First-principles data

hydroxylated ($\bar{1}$11) surface of monoclinic HfO$_{2}$ with 2.3 terminal and 2.3 bridging OH groups per nm², surface Hf atom (bonded to 6 O, and to N of the adsorbate; 1.7 Å below the adsorbate-free surface's top heavy atom; one of 2 alike) beside intact adsorbed Zr(NMe2)4, coverage 0.76 per nm² | r2SCAN+rVV10 (remark: at best metastable, as a reacted form is lower) | shortest Hf–O bond length: 2.11 Å | maximum Hf–O bond length: 2.27 Å | length of the Hf-N bond to the adsorbed species: 2.34 Å